* Ge3O8Si (space group No. 5), +1.6% isotropic strain within the (010) plane: DFT (LDA) average electron effective mass 0.52 m_0
* GaBNAs (space group P-6m2): PBE+D3(BJ) average electron effective mass 0.17 m_0
* Na2H3CO4F (space group No. 11), -2% isotropic strain within the (010) plane: DFT-r2SCAN average electron effective mass 0.59 m_0
* CdMg6Se3Te4 (space group R3m): DFT-r2SCAN average electron effective mass 0.21 m_0
* strontium hafnium tin oxide Sr2HfSnO6 (space group No. 123): DFT-PBEsol average electron effective mass 0.34 m_0
* Cl2Se3 (space group No. 14), uniaxial ε_[100] = +2.4%, ε⊥ = 0: PBE+D3(BJ) (remark: doubtful) average electron effective mass 1.01 m_0
* melilite-type Ba2Ge2O7Zn: DFT (LDA) average electron effective mass 0.37 m_0
* calcium lead zirconium oxide CaPbZr2O6 (space group No. 123): DFT-PBE average electron effective mass 0.63 m_0
* magnesium cadmium tin oxide MgCdSn2O6 (space group No. 146), -1% isotropic strain within the (0001) plane: DFT-PBE average electron effective mass 0.22 m_0
* In4Al2P5Sb (space group Pm), -3% uniaxial strain along [001]: PBE+D3(BJ) average electron effective mass 0.10 m_0
* scandium tantalum oxide ScTaO4 (space group No. 36): DFT-r2SCAN (remark: doubtful) average electron effective mass 2.11 m_0
* Cd6SSeTe4 (space group No. 21): DFT-PBE average electron effective mass 0.05 m_0
* GeO2Sn (space group No. 26): MS2 average electron effective mass 0.36 m_0
* AlO4P (space group No. 186), +2.4% isotropic strain within the (0001) plane: DFT-PBE average electron effective mass 0.58 m_0
* BiLi4Nb2O12Ta (space group No. 146): rev-vdW-DF2 average electron effective mass 2.30 m_0
* Al8S3Se5 (space group No. 156): PBE+D3(BJ) average electron effective mass 0.54 m_0
* lead tin phosphide PbSnP2 (space group No. 160): DFT (LDA) average electron effective mass 0.37 m_0
* Bi3SSb3Se2Te6, 2D form, uniaxial strain of +3% in the sheet plane, transverse to the shortest primitive vector: DFT-PBE average electron effective mass 0.10 m_0
* LuO4P (space group No. 141), using the LuVO4 cell parameters: DFT-PBEsol average electron effective mass 0.44 m_0
* MoS4Se2W2, 2D form, +1% in-plane biaxial strain: GFN1-xTB (tight binding) average electron effective mass 0.47 m_0
* Pb7S4Se3 (space group No. 166): DFT-PBE (remark: doubtful) average electron effective mass 0.14 m_0
* CsSr2AsI2 (space group P-6m2): DFT-PBE average electron effective mass 0.24 m_0
* copper aluminum chloride CuAlCl4 (space group No. 65): PBE+D4+U average electron effective mass 0.40 m_0
* As2Ga3P (space group No. 156), under 6 GPa pressure: DFT (LDA) average electron effective mass 0.17 m_0